Calculated properties

At the PBEsol ΔSCF on r2SCAN+rVV10 geometries level, a C atom (bonded to 3 H and Si; one of 3 alike) of intact adsorbed SiMe4 on bare monoclinic HfO2(001) (coverage 0.95 per nm²) (remark: its lab check passed, but had no case like this; the surface is metastable, as it has a lower form) shows a core-level C 1s binding energy (from the vacuum level of the adsorbate-free surface, calibrated to one measured line) of 289.68 eV.